First-principles data

crystal, system, theory, remark, C_Q (e²qQ/h) of ¹⁷O [MHz]
a-InGaZnO4 (cooling rate 270 K/ps), "O atom (bonded to 2 In and 2 Zn; 3.88 Å from the defect) at interstitial H (charge -1; as a hydroxyl; nearest metals In at 2.5 Å, In at 2.5 Å, In at 2.8 Å, Zn at 2.8 Å and In at 3.0 Å)", LAK on r2SCAN geometries, "such values missed their lab check; a learned potential made the glass; metals trap two of the electrons, and in HSE06 such forms are almost never as stable as charge +1", 3.28